substitutional Ta at the Rh site of the Σ5 (310)[001] symmetric tilt grain boundary in CsCl-type RhAl, X_Rh substitutional at the GB, distance to GB plane 2.1 Å, one X atom per 0.84 nm² by DFT (r2SCAN) (remark: not checked against measurements) => solute binding energy relative to a substitutional site in bulk RhAl, negative if bound -0.66 eV